1. tetragonal Al$_2$ZnV in I4/mmm: r2SCAN meta-GGA ρ 4.86 g cm⁻³, formation energy ΔE$_{cp}$ relative to the most competing phases 67 meV/atom, cohesive energy 3.53 eV/atom, density of states at the Fermi level 0.36 per eV per atom
2. hexagonal Sr$_3$SbBO$_3$ in P6$_3$/mmc: HSE06 hybrid DFT cell volume per atom 21.1 A^3/atom
3. cubic GaCuPt$_6$ in Fm$\bar{3}$m: r2SCAN meta-GGA bulk modulus 242 GPa
4. Bi24OsAs7S48 in P1: r2SCAN+rVV10 ρ 5.92 g cm⁻³
5. (0 1 0) orthorhombic Pt$_5$Mo surface in Cmmm: r2SCAN meta-GGA r²SCAN ΔE$_{ads}$(H) -0.49 eV, energy of adsorption of CO (r²SCAN meta-GGA) -1.759 eV, ΔE(H*) − ΔE(CO*) computed with r2SCAN 1.27 eV
6. (20$\bar{2}$1) hexagonal MgY$_3$ surface in P6$_3$/mmc: r2SCAN meta-GGA work function Φ 3.32 eV
7. monoclinic Sn$_{16}$In$_{31}$MnSe$_{16}$ in P2: r2SCAN+rVV10 enthalpy of formation -0.28 eV/atom
8. tetragonal Mn$_{12}$Ge$_4$N$_3$ in P4/m: r2SCAN meta-GGA (remark: the magnetic order is undecided) maximum local magnetic moment 3.48 μ_B, magnetic polarization J 0.00 T, unsigned degree of spin polarisation at E$_F$ 0.00 %, energy of the lowest non-ferromagnetic order relative to the ferromagnetic state -177 meV per magnetic atom
9. trigonal ordered Mg$_{0.125}$Zn$_{0.875}$O in P3m1, substitutional silver impurity at the zinc site (Ag$_{Zn}$): the study of a defect (r2SCAN, against HSE06's band edges, with one trapped carrier's self-interaction removed) defect formation energy at mid-gap under the most favorable growth conditions 2.07 eV
10. Mo2C in P-31m, dilute Au solute: r2SCAN meta-GGA Au solution energy E$_{sol}$ 2.57 eV, enthalpy of solution of Au at saturation 2.57 eV, change in crystal volume on incorporating a single gold impurity 3.5 Å3
11. (1 1 1) tetragonal ZnIr$_4$Sc$_3$ surface in P4/mmm: r2SCAN meta-GGA specific surface energy 2.21 J m⁻²
12. monoclinic RuMg$_7$Li$_8$Rb$_8$O$_{16}$ in Cm: r2SCAN meta-GGA shear elastic modulus 17 GPa, E-modulus 47 GPa